DFT results

Q: What does r²SCAN give for Bi2Li3Pd2 (P-4m2)?
A: The spectral width of the transparent region above the lowest plasmon frequency is 0.00 eV, the spectral width of the hyperbolic region is 0.00 eV, the chroma C* is 54, the CIE L* is 79, the colour coordinate a* is 15 and the color coordinate b* is 52.

Q: What does r²SCAN give for CaCuSi (P-6m2)?
A: The spectral width of the transparent region above the lowest plasmon frequency is 0.00 eV, the spectral width of the hyperbolic region is 0.17 eV, the chroma C* is 7, the CIE L* is 85, the colour coordinate a* is -6 and the color coordinate b* is 4.

Task: estimate the r²SCAN result for KCu2S2 (P-3m1).
Answer: spectral width of the transparent region above the lowest plasmon frequency 0.20 eV, spectral width of the hyperbolic region 0.58 eV, chroma C* 7, CIE L* 37, colour coordinate a* 6 and color coordinate b* -4

Task: estimate the r²SCAN result for Li2Sb (P-62m).
Answer: spectral width of the transparent region above the lowest plasmon frequency 0.00 eV, spectral width of the hyperbolic region 1.77 eV, chroma C* 9, CIE L* 73, colour coordinate a* 0.00 and color coordinate b* 9